| Compound | Space group | System | Theory | Remark | ΔEf [eV] |
|---|---|---|---|---|---|
| Ba2MgAu3Zn4 | P-4m2 | neutral Ba interstitial, 30-atom cell, from the pure elements | DFT-r2SCAN | doubtful: it includes the strain energy of another functional's geometry | 2.81 |
| Y4SnN2S | P-6m2 | neutral N vacancy, 32-atom cell, from the pure elements | PET-OMAD-S (machine-learned potential) | - | 4.54 |
| ordered Sn0.4Ge0.6 | No. 80 | neutral Sn vacancy defect (VSn), tin-rich, 30 atoms/cell | optPBE-vdW | doubtful: it includes the strain energy of another functional's geometry | 1.20 |
| Zr-Ni-Zn compound ZrNi5Zn7 | No. 5 | neutral Zn vacancy defect (VZn) (next to 5 Ni, 8 Zn and 1 Zr), 26-atom cell, μi = μi(pure element) | OFR2 | doubtful: it includes the strain energy of another functional's geometry | 1.53 |
| Sn2Pt3S3Se7 | No. 156 | neutral Pt interstitial (Pt_i), 45-atom cell, μi = μi(pure element) | rVV10 | doubtful: the cells may differ in a second way, such as a distortion that only some of them made, so their differences needn't come from the stated change | 0.82 |
| Cr-Al compound CrAl7 | No. 225 | neutral Cr vacancy defect (VCr), aluminum-rich, 32 atoms/cell | DFT-PBEsol | - | 0.24 |
| InGa3Se3S | - | neutral S vacancy in a sheet, 48-atom cell, from the pure elements | DFT-HSE06 | - | 3.39 |
| titanium germanide (Ti5Ge3) | No. 69 | neutral Ti vacancy defect (VTi) (11-fold site), titanium-rich, 32 atoms/cell | DFT-PBEsol | - | 2.71 |
| TiPtS3Se | No. 8 | neutral S vacancy defect (VS) (site 1 of 3), 36-atom cell, μi = μi(pure element) | vdW-DF2 | doubtful: it includes the strain energy of another functional's geometry | 1.15 |
| Sc8P3Te3S | R-3m | neutral P vacancy, 30-atom cell, from the pure elements | DFT-PBEsol | - | 3.99 |
| cesium potassium indium iodide (CsKIn2I4) | No. 10 | neutral Cs on the K site (CsK), 32-atom cell, μi = μi(pure element) | DFT-HSE06 | - | -0.16 |
| Ag3CuIn8 | P422 | neutral Ag vacancy (site 3 of 3), 24-atom cell, from the pure elements | DFT-PBEsol | - | 0.51 |
| calcium magnesium nickel antimonide (Ca2MgNi4Sb3) | No. 115 | neutral Sb vacancy defect (VSb) (5-fold site), 30-atom cell, μi = μi(pure element) | r²SCAN+rVV10 | doubtful: it includes the strain energy of another functional's geometry | 3.14 |
| Sr2Pt3NiAl4 | P-4m2 | neutral Al vacancy (site 1 of 3), 30-atom cell, from the pure elements | SevenNet-0 (machine-learned potential) | - | 1.93 |
| cadmium mercury zinc sulfide (CdHg3Zn2S6) | No. 156 | neutral S vacancy defect (VS) (site 1 of 6), 36-atom cell, μi = μi(pure element) | SOGGA | doubtful: it includes the strain energy of another functional's geometry | 1.91 |
| Ta-Mo compound Ta3Mo | No. 71 | neutral Mo vacancy defect (VMo), tantalum-rich, 36 atoms/cell | MACE-MPA-0 (machine-learned potential) | - | 2.75 |